DFT results

formula, case, functional, remark, adsorption energy (negative if bound) [eV]
MoO2(acac)2 adsorbed on Mo(321) precovered with 5.4 CH3 per nm², "1.67 nm² cell, acac: acetylacetonate", r²SCAN+rVV10//rev-vdW-DF2, "the same calculation in rev-vdW-DF2 missed its lab check on clean surfaces; the layer rearranges into a higher form than its reference, and a lower one may exist; the search may have missed a lower arrangement of the layer", -5.49
IrF₆ on Si/Ir(211) at an Si precoverage of 3.7 atoms/nm², simulation cell of 1.09 nm² in the surface plane, RPBE//rev-vdW-DF2, the same calculation in rev-vdW-DF2 missed its lab check on clean surfaces; it may split as it lands, -2.77